{"formula": "bare Ta(110)", "case": "surface Ta atom (bonded to 10 Ta, and to 2 C and 2 O of the adsorbate; level with the adsorbate-free surface's top heavy atom) beside the adsorbed product of the step Ru(dmbd)(CO)3 → Ru(dmbd)(CO)2* + CO* (dmbd = 2,3-dimethylbutadiene), coverage 0.81 per nm²", "xc": "r2SCAN on r2SCAN+rVV10 geometries", "remark": "the product may have lower forms", "Bader charge on Ta in the core-hole state, including the charge of the hole [e]": 0.03}